CuSn3Sr2 (No. 69) | r2SCAN | shear modulus 29.1 GPa | Young's modulus 71.7 GPa | Poisson ratio 0.23 | density 5.55 g/cm³ | hydrostatic bulk modulus 41.7 GPa | universal anisotropy index 0.58
Cu2GaSr (No. 166) | r2SCAN | shear modulus 28.4 GPa | Young's modulus 73.7 GPa | Poisson ratio 0.30 | density 5.70 g/cm³ | hydrostatic bulk modulus 58.0 GPa | universal anisotropy index 3.1
SrHI (P4/nmm) | HSE06 | calculated band gap 4.09 eV
BeCuGaSe3 (No. 8) | r2SCAN shifted to the HSE06 gap | refractive index at long wavelengths 2.64 | electronic permittivity 6.97 | refractive index at 589 nm 2.92 | birefringence at long wavelengths 0.089 | birefringence at 589 nm 0.077 | onset of direct absorption at 1 per μm 2.07 eV